First-principles data

Calculations on Bi₄O₄TeSe (Cmmm, no. 65) with HSE06@PBE yield a theoretical smallest direct gap of 1.659 eV.